{"compound": "triclinic Hf2ON2", "space_group": "P1, #1", "method": "DFT-r2SCAN", "electron mass (at 9° from [110]) [m_e]": 0.60, "electron mass (at 22° from the normal to the ab plane) [m_e]": 0.72, "electron mass (at 23° from [1−10]) [m_e]": 0.79}
{"compound": "orthorhombic Sc3Ag2Ga3", "space_group": "Cmcm, #63", "method": "DFT-r2SCAN", "plasma frequency [eV]": 3.10, "rms Fermi velocity [×10⁵ m/s]": 3.52, "resistivity times mean free path [×10⁻¹⁶ Ω m²]": 19.8, "lowest plasma frequency [eV]": 3.02, "highest plasma frequency [eV]": 3.14, "resistivity times mean free path along best axis [×10⁻¹⁶ Ω m²]": 17.9}
{"compound": "monoclinic BiCu2RuO6", "space_group": "C2/c, #15", "method": "DFT-r2SCAN", "sizes of spin moments (with spin-orbit coupling, Cu) [μB]": 0.47, "sizes of spin moments (with spin-orbit coupling, Ru) [μB]": 1.29, "net spin moment (with spin-orbit coupling) [μB per formula unit]": 0.99}
{"compound": "triclinic Ca2Fe22O33", "space_group": "P1, #1", "method": "r²SCAN+U", "hole mass (at 4° from [1−10]) [m_e]": 4.7}
{"compound": "Cu2MnSnTe3S", "space_group": "Cm", "method": "r²SCAN+rVV10", "sizes of spin moments (with spin-orbit coupling, Mn) [μB]": 4.12}
{"compound": "triclinic C8H7Cl2N3S", "space_group": "P-1, #2", "method": "r²SCAN+rVV10", "electron mass (at 10° from [10−1]) [m_e]": 2.8, "electron mass (at 18° from [111]) [m_e]": 2.9, "electron mass (at 15° from b) [m_e]": 6.5}
{"compound": "rhombohedral TiZn3Ga3", "space_group": "R-3m, #166", "method": "DFT-r2SCAN", "interband ε2 (0.5 eV)": 31, "interband ε2 (0.75 eV)": 42, "interband ε2 (1 eV)": 35, "interband ε2 (1.25 eV)": 24, "interband ε2 (1.5 eV)": 19, "interband ε2 (2 eV)": 25}
{"compound": "MgTiSn(PO4)3", "space_group": "R3c", "method": "r²SCAN+U", "hole mass (along c) [m_e]": 40}